Task: estimate the DD-PBE0 on HSE06 geometries result for a silicon-on-zirconium substitution neighboring a chlorine-on-oxygen substitution in monoclinic ZrO2 (P2_1/c) (charge 0, spin 1/2, on the O site with 3 Zr at a mean 2.09 Å, about C1 symmetry, nucleus: Zr with 7 O at 2.07 to 2.27 Å, 3.18 Å from the atom with the most spin) (remark: hardly checked against measurements for such a metal; this charge is never the stable one; the orbital term is left out, and may be large; the isotropic part lacks core polarization).
Answer: axial ⁹¹Zr hyperfine coupling b (A∥ = a + 2b) -7.26 MHz

Task: estimate the r2SCAN on HSE06 geometries result for a missing zirconium atom neighboring a fluorine-on-oxygen substitution in zircon-type ZrSiO4 (charge 0, spin 1/2, about C1 symmetry, nucleus: Zr with 8 O at 2.13 to 2.28 Å, 4.16 Å from the atom with the most spin) (remark: this charge is never the stable one; the isotropic part lacks core polarization; in a test radical the isotropic part was over 25% off the all-electron value).
Answer: axial ⁹¹Zr hyperfine coupling b (A∥ = a + 2b) -0.18 MHz

Task: estimate the HSE06 result for an yttrium-on-zirconium substitution neighboring a tungsten-on-hafnium substitution in ZrHfO4 (Pc) (polar orthorhombic phase, Hf and Zr in alternate (001) planes, charge -1, spin 1, about C1 symmetry, nucleus: Zr with 7 O at 2.04 to 2.25 Å, 3.44 Å from the atom with the most spin) (remark: hardly checked against measurements for such a metal; the isotropic part lacks core polarization).
Answer: axial ⁹¹Zr hyperfine coupling b (A∥ = a + 2b) -0.34 MHz

Task: estimate the HSE06 result for a zirconium-on-lanthanum substitution neighboring a silicon-on-lanthanum substitution in hexagonal La2O3 (P-3m1) (charge +1, spin 1/2, about Cs symmetry, nucleus: Zr with 5 O at 2.04 to 2.45 Å and 1 Si at 3.09 Å, part of the defect and with the most spin) (remark: hardly checked against measurements for such a metal; this charge is never the stable one; the orbital term is left out, and may be large; the isotropic part lacks core polarization).
Answer: axial ⁹¹Zr hyperfine coupling b (A∥ = a + 2b) -3.84 MHz